Simulation summary

crystal & symmetry & case & functional & remark & result & experimental value \\
\hline
LiAgCaPbBr$_6$ & R3, #146 & - & AM05 & doubtful: it includes the strain energy of another functional's geometry & E$_f$ -1.27 eV atom⁻¹ & - \\
Al4C2SSe & I-4 & - & PET-OMAD-S (machine-learned potential) & - & volume per atom 15.8 Å³/atom & - \\
Cd2Br3Cl3 & C2 & - & HSE06 & - & calculated minimum direct energy gap 4.027 eV & - \\
Ag$_2$CdSe$_4$ & I4$_1$/a, #88 & at a pressure of 8 GPa & HSE06 & - & calculated energy gap 0.87 eV & - \\
HgZn2SeTe2 & Imm2 & - & HSE06 & - & E$_f$ -0.54 eV atom⁻¹ & - \\
cubic perovskite barium tin oxide & - & - & MS2 & - & calculated energy gap 1.24 eV & band gap 3.2 eV (perovskite) \\
In$_2$Al$_2$AsSb$_3$ & P3m1, #156 & - & LDA & - & volume per atom 29.4 Å³/atom & - \\
lanthanum yttrium oxide & P$\bar{3}$m1, #164 & - & evGW@r²SCAN & - & calculated energy gap 6.23 eV & - \\
CsRbCdZnF6 & F-43m & - & AM05 & - & electron band mass 0.42 m₀ & - \\
Ba$_2$ZnSeO$_6$ & Fm$\bar{3}$m, #225 & -1.2% isotropic strain within the (001) plane & vdW-DF3-opt1 & without LO-TO splitting & highest Γ-point phonon frequency 603 cm-1 & - \\
Cs$_4$CdHgBr$_2$ & Amm2, #38 & - & BEEF-vdW & - & volume per atom 56.3 Å³/atom & - \\
Hf$_3$BN & R3m, #160 & - & OFR2 & - & DOS within ~0.2 eV of E$_F$ 0.626 states/eV per atom & - \\
silver zinc tin sulfide & I$\bar{4}$2m, #121 & +0.5% isotropic strain within the (110) plane & PET-OMAD-S (machine-learned potential) & - & volume per atom 22.4 Å³/atom & - \\
Cd$_2$ZnTe$_3$ & P3m1, #156 & -0.5% isotropic strain within the (0001) plane & r²SCAN & - & E(ε) − E(0) 0.400 meV/atom; average in-plane stress (tensile positive) -0.391 GPa & - \\
SrLi$_2$SiTe$_4$ & I222, #23 & - & PET-OMat-S (machine-learned potential) & - & Voigt–Reuss–Hill shear modulus 11.38 GPa; Young's modulus E in the Hill approximation 29.94 GPa; Poisson's ratio (Voigt–Reuss–Hill average) 0.315; longitudinal wave speed c$_L$ in a polycrystal 3.117 km/s; transverse sound velocity v$_t$ of the polycrystalline aggregate 1.619 km/s; Debye temperature from elastic constants 172.5 K & - \\
Ti$_2$TaNbGe$_4$As$_4$ & I4mm, #107 & - & GGA-PBEsol & - & E$_f$ -0.57 eV atom⁻¹ & - \\
LuCo$_2$Ge$_2$ & I4/mmm, #139 & under uniaxial strain of -3% in the [001] direction & LDA & - & volume per atom 14.4 Å³/atom & - \\
Zn4STe3 & P3m1 & - & optB88-vdW & - & volume per atom 27.5 Å³/atom & - \\
Hg4SSe3 & Cm & on the lattice of Cd4SSe3 & GGA-PBEsol & without LO-TO splitting & highest Γ-point phonon frequency 250 cm-1 & - \\
TiIrZnAl & F$\bar{4}$3m, #216 & - & GW (G0W0@r²SCAN) & - & calculated energy gap 0.64 eV & - \\
KTlTeSe$_4$ & Cm, #8 & +0.8% isotropic strain within the (001) plane & HSE06 & - & calculated energy gap 1.36 eV & - \\
W$_3$MoAl$_2$C$_2$ & P3m1, #156 & - & GGA-PBEsol & - & softest optical mode frequency at q = 0 (negative if unstable) 60.17 cm-1; ab-plane electron-phonon resistivity at 300 K 21.80 μΩ-cm; e-ph resistivity at 300 K (I ∥ c) 54.95 μΩ-cm; electron-phonon coupling constant λ 0.594; electronic mean free path ℓ at 300 K 4.303 nm & - \\
Li4CaN2 & I41/amd & - & GGA-PBEsol & without LO-TO splitting & highest Γ-point phonon frequency 792 cm-1 & - \\
Ba2ZnSbO6 & Fm-3m & - & HSE06 & doubtful: it includes the strain energy of another functional's geometry & E$_f$ -1.89 eV atom⁻¹ & - \\
Ba$_2$CdIn & Fm$\bar{3}$m, #225 & - & HSE06 & - & softest optical mode frequency at q = 0 (negative if unstable) 48.01 cm-1 & - \\
Zr$_3$MnO & Pm$\bar{3}$m, #221 & - & GGA-PBEsol & without LO-TO splitting & highest Γ-point phonon frequency 556 cm-1 & - \\
Sr$_4$O$_3$ & P$\bar{4}$3m, #215 & - & vdW-DF-C09 & - & E$_f$ -2.45 eV atom⁻¹ & - \\
Ca$_2$Pt$_2$Ga & C2/m, #12 & - & GGA-PBEsol & - & volume per atom 20.7 Å³/atom & - \\
Cu2Ga2Se2TeS & C2 & - & PET-MAD-S 1.6 (machine-learned potential) & - & transverse sound velocity v$_t$ of the polycrystalline aggregate 2.289 km/s; Debye temperature from elastic constants 270.7 K & - \\
1T-SnSe2 & P-3m1 & +1.12% shear strain between [11-20] and [0001] & LDA & - & E(ε) − E(0) 0.105 meV/atom; shear stress σ$_s$ 0.114 GPa & - \\
Mg$_2$CdHgTe$_4$ & P3m1, #156 & +2% isotropic strain within the (0001) plane & HSE06 & - & unit-cell edge length a 4.703 Å; unit-cell parameter c 14.80 Å; density 5.108 g/cm³; mean nearest-neighbor separation 2.834 Å; minimum distance from Te to its nearest neighbors 2.808 Å; maximum first-shell bond length around tellurium 2.863 Å & - \\
TiNbN$_2$ & Pmm2, #25 & - & WC & - & DOS within ~0.2 eV of E$_F$ 0.617 states/eV per atom; ⟨v$_F$⟩ 2.785 10⁵ m/s & - \\